DFT results

Bi3Mn2O7 (P2_1, #4) by r2SCAN+U shifted to the HSE06 gap => calculated onset above band gap 0.31 eV, onset of direct absorption at 10 per μm 2.88 eV, direct absorption at 589 nm 0.00 per μm, efficiency of an ideal solar cell 0.5 μm thick by direct absorption 7.2 %
Rb2CdP2Se6 (P21/c) by r2SCAN+rVV10 => electron effective mass 0.86 m_e
SrRh2Al10 (Cmcm) by r2SCAN => elastic constant (C44) 76.5 GPa, elastic constant (C55) 80.0 GPa, elastic constant (C66) 71.1 GPa
La6Ge2Bi3Te (C2/m) by r2SCAN+rVV10 => nearest neighbours (La–Ge) 3.09 Å, nearest neighbours (La–Bi) 3.22 Å, nearest neighbours (La–Te) 3.26 Å
C11H7NO2 (P-1, #2) by r2SCAN+rVV10 shifted to the HSE06 gap => onset of direct absorption at 1 per μm 2.81 eV, calculated onset above band gap 0.09 eV, onset of direct absorption at 10 per μm 3.01 eV, direct absorption at 589 nm 0.00 per μm, efficiency of an ideal solar cell 0.5 μm thick by direct absorption 6.2 %
K2Sc2Sb2O (I4/mmm) by r2SCAN+rVV10 => calculated band gap 0.00 eV
Cu2HgSiTe2S2 (C2, #5) by r2SCAN => electron effective mass 0.13 m_e
FeNi8B2 (C2/m) by r2SCAN => field gradient Vzz (Fe) 1.25 ×10²¹ V/m², field gradient's asymmetry (Fe) 0.01, field gradient Vzz (B) 0.34 ×10²¹ V/m², field gradient's asymmetry (B) 0.86, quadrupole coupling size (B) 0.332 MHz, highest NQR line (B) 0.185 MHz